| crystal | space group | system | functional | remark | result |
|---|---|---|---|---|---|
| monoclinic KFeSe2 | C2/m | - | r2SCAN | - | maximum eigenvalue of the hole effective-mass tensor 5.285 m_e; vertical energy spacing from the valence band edge to the next band below 0.24 eV |
| trigonal KMoAsO6 | P312 | gap: G0W0, wavelength: 589, thickness: 500 | r²SCAN with independent particles and G0W0's gap, where absorption reaches 1 per μm | by direct transitions alone, 0.44 eV above the indirect gap | absorption onset (α = 1 μm⁻¹) 3.87 eV |